First-principles data

Crystal	Case	Theory	Remark	Transition-state level on the energy profile, with the gas-phase reactant as zero [eV]
N2H4(ads) → NH2NH(ads) + H(ads) on Mo(110) at a (CH3)3CN precoverage of 1.7 nm⁻²	lateral cell area: 1.75 nm²	RPBE//rev-vdW-DF2	any barrier to entering the layer is left out	-0.13
reaction Ru(EtCp)(dmpd)* → Ru(cyclo[C(CHCH3)CHCHCHCH])(dmpd)* + H* on Ru(0001) precovered with 1.3 dmpd per nm²	1.59 nm² cell, dmpd: 2,4-dimethylpentadienyl	r2SCAN+rVV10//rev-vdW-DF2	the same calculation in rev-vdW-DF2 missed its lab check on clean surfaces' barriers; any barrier to entering the layer is left out	-0.99
*CH3CH2OH → *CH3CHOH + *H on Rh(111) predosed with chlorine to 6.0 atoms nm⁻²	lateral cell area: 1.01 nm²	rev-vdW-DF2	this method missed its lab check on clean surfaces' barriers; any barrier to entering the layer is left out	-0.04
reaction Cu(dmap)2* → Cu(CH3N(CH3)CH2C(CH3)O)(dmap)* + H* on Al-terminated θ-CuAl2(001) precovered with 21.9 Cu per nm²	1.83 nm² cell, dmap: 1-dimethylamino-2-propoxide	RPBE//rev-vdW-DF2	the layer has a lower arrangement that the search missed; the barrier may be far too high, as the path may not begin at the reactant's lowest pose; the surface itself rearranges; the layer rearranges into a lower form than its reference; the layer is metastable	-0.60
H-transfer step from adsorbed SiHF3 to the Ir(111) surface, SiHF3* → SiF3* + H*	-	RPBE//rev-vdW-DF2	the path may rise further; it probably has a faster way to split; only an estimate, as no saddle converged; the top lies below the separated reactants or products	0.14
elementary step H2O* → OH* + H* on the Si termination of tetragonal MoSi2(112) at 14.5 nm⁻² O precoverage	lateral cell area: 1.24 nm²	rev-vdW-DF2	this method missed its lab check on clean surfaces' barriers; the layer has a lower arrangement that the search missed; the barrier may be too high, as the path starts above the reactants' lowest state; the surface itself rearranges; the layer rearranges into a higher form than its reference, and a lower one may exist; may include a further rebuilding of the surface; any barrier to entering the layer is left out	0.26
the reaction SiFI3* → SiFI2* + I* on Si-terminated TaSi2(10-12)	-	RPBE//rev-vdW-DF2	-	0.60